Simulation summary

Ta (P4₂/mnm, no. 136), hydrogen diffusing interstitially, at the highest saddle for diffusion in three dimensions, H next to 3 Ta by r²SCAN => ħω of H (softer of two modes perpendicular to the path, fixed host) 220 meV, higher vibrational energy ħω of H perpendicular to the migration path (host atoms fixed) 238 meV